Crystal; Symmetry; System; Functional; Remark; Result
Na3RbF4; Cmmm, #65; ordering with Imma symmetry, 42% of pairs unlike; DFT-LDA; doubtful: it includes the strain energy of another functional's geometry; ΔHf -2.76 eV per atom
Al4P3As; R3m, #160; -; r²SCAN+D3(BJ); -; V/N 20.8 A^3/atom